compound; space group; case; theory; remark; result; measured
CaPt2GaPb; P4/nmm; -; N12-SX; -; near-Fermi-level density of states (DOS, window half-width ≈ 0.2 eV) 0.334 states/eV per atom; -
RhSi4O10; P4/ncc; -; rVV10; -; formation energy -2.30 eV atom⁻¹; -
α-tin(II) oxide; -; [110] axis strained uniaxially by +2.4%; r2SCAN+D3(BJ); -; "strain-induced change in total energy 5.631 meV atom⁻¹; uniaxial tensile stress (negative in compression) 4.332 GPa"; -
Ga2In; I4/mmm; (001) plane strained biaxially by +1%; BEEF-vdW; -; "near-Fermi-level density of states (DOS, window half-width ≈ 0.2 eV) 0.449 states/eV per atom; Fermi-surface average of vF 12.26 10⁵ m/s"; -
GaIn3AsSb3; R3m; (10-10) plane strained biaxially by +1.6%; DFT-r2SCAN; -; average volume per atom 32.6 A^3/atom; -
stannite-type CZGeS; -; [001] axis strained uniaxially by +2%; DFT-PBEsol; -; "absorption edge at α = 10 μm⁻¹ 1.446 eV; 589 nm reflectivity 27.06 %; n at 589 nm 2.970; optical constant k at λ = 589 nm 0.726; n at 193 nm 2.416; optical constant k at λ = 193 nm 2.020"; unstrained Cu2ZnGeS4 (phase not stated): refractive index = 2.65 (at 886 nm, at photon energy 1.4 eV)
CoRhScSi2; C2; [100] axis strained uniaxially by -1%; DFT-PBEsol; -; "near-Fermi-level density of states (DOS, window half-width ≈ 0.4 eV) 0.506 states/eV per atom; strain-induced change in total energy 1.219 meV atom⁻¹; uniaxial tensile stress (negative in compression) -2.838 GPa"; -
InKSe2; R-3m; -; DFT-PBEsol; without LO-TO splitting; highest-frequency Γ mode without LO–TO splitting 189 cm⁻¹; -
SrBi2S4; R-3m; R-3m order with 20% unlike pairs; DFT (LDA); doubtful: it includes the strain energy of another functional's geometry; formation energy -0.93 eV atom⁻¹; -
dihafnium nitride (Hf2N); P42/mnm; -; WC; -; average volume per atom 15.1 A^3/atom; -
NiRh3; P63/mmc; P = 8 GPa; DFT-PBEsol; -; "near-Fermi-level density of states (DOS, window half-width ≈ 0.2 eV) 1.453 states/eV per atom; spin polarisation near the Fermi level -10.57 %; maximum local spin moment 0.838 μ_B"; -
Pb3SnSeTe2S; Pmm2; +0.8% biaxial strain in the (001) plane; DFT-r2SCAN; -; "strain-induced change in total energy 1.159 meV atom⁻¹; half-trace of the in-plane stress tensor (compression negative) 0.732 GPa"; -
Sn4Rh; P3121; P = 1.5 GPa; DFT-PBEsol; -; near-Fermi-level density of states (DOS, window half-width ≈ 0.4 eV) 0.329 states/eV per atom; -
Mg3Nb6O11; P-3m1; -2.25% biaxial strain in the (0001) plane; DFT-HSE06; -; calculated band gap Eg 1.18 eV; -
oxygen (O); P42/mnm; P = 8 GPa; sX-LDA; -; maximum local spin moment 0.888 μ_B; -
ZnFe4Ti; F-43m; -; DFT-r2SCAN; doubtful; "near-Fermi-level density of states (DOS, window half-width ≈ 0.2 eV) 0.630 states/eV per atom; spin polarisation near the Fermi level -28.11 %; maximum local spin moment 2.071 μ_B"; -